Co5 Nb1 Ti4 (#123), at 16 GPa by PBEsol → spin polarization P close to the Fermi level 8.80 %
Ni1 Sb1 U1 (#194) by PBEsol → spin polarization P close to the Fermi level 22.37 %, isotropic shear modulus μ (Hill approximation) 32.29 GPa, aggregate Young's modulus Y (VRH) 89.24 GPa, elastic tensor component C$_{11}$ 161.9 GPa, elastic tensor component C$_{12}$ 147.0 GPa, elastic tensor component C$_{13}$ 88.35 GPa
Cu7 Nb1 (#225), +1.6% equibiaxial strain in (001) by r2SCAN → spin polarization P close to the Fermi level 35.95 %
Eu3Sn2Se2Te3 (C2/m), on the lattice of Cd3Sn2Se2Te3 by PBEsol → spin polarization P close to the Fermi level 97.22 %, maximum local spin moment 6.774 μB